Calculated properties

At the r2SCAN+rVV10 level, the (001) surface of Mg2RuCl6 (space group C2/m) shows an ionization energy of 5.80 eV.

At the DFT-r2SCAN level, Ni2ZnGa (space group P4/mmm) shows an energy of formation of -0.32 eV/atom.

At the DFT-r2SCAN level, wurtz-stannite Cu2HgSiS4 shows an energy of formation of -0.49 eV/atom.

At the DFT-r2SCAN level, monoclinic Li1 Os5 Ta4(11-1) surface (space group C2/m, monoclinic) shows a surface energy of 3.01 J/m2.

According to DFT-r2SCAN, cubic Co15 Ga16 Mo16 (space group I-43m, cubic) has a volume of 14.6 Å³/atom.

At the DFT-r2SCAN level, orthorhombic Hf2 Hg3 Ta13(001) surface (space group Cmm2, orthorhombic) shows a surface energy of 0.79 J/m2.

At the DFT-r2SCAN level, monoclinic Ir1 Li1 O6 Si2 (space group C2/c, monoclinic) shows a volume of 10.6 Å³/atom.

At the r2SCAN+U level, tetragonal Ge1 O4 V1 (space group I41md, tetragonal) shows a shear modulus of 142 GPa and a Young's modulus of 360 GPa.

According to DFT-r2SCAN, AgGaSi3H2Br2Cl (space group P-1) has an energy of formation of -0.39 eV/atom.

According to G0W0@r2SCAN (with r2SCAN's spin-orbit coupling added), Ca7Bi2S10 (space group P-1) has a calculated least direct gap by G0W0 with spin-orbit coupling of 2.58 eV and a calculated excess of the least direct gap over the band gap by G0W0 with spin-orbit coupling of 0.04 eV.

According to DFT-HSE06, Hf3Zr3W4N6S8Br4F2 (space group P3) has a calculated least direct gap of 2.04 eV.

According to DFT-PBEsol, cubic Mn2 Ta1 W1 (space group Fm-3m, cubic) has a bulk modulus of 288 GPa.

At the DFT-HSE06 level, GeSi8 (space group P21) shows a calculated band gap of 1.64 eV.

According to DFT-r2SCAN, Pb2(PO4)I (space group P21/c) has a density of 6.52 g/cm³, an energy above competing phases of -16 meV/atom and a cohesive energy of 4.55 eV/atom.

According to r2SCAN+rVV10, monoclinic Ga1 I3 In1(110) surface (space group P21/c, monoclinic) has a surface energy of 0.14 J/m2.

At the DFT-r2SCAN level, the (001) surface of Ta4FeRu2 (space group I4/mmm) (slab: large) shows an adsorption energy of H by r2SCAN of -0.40 eV.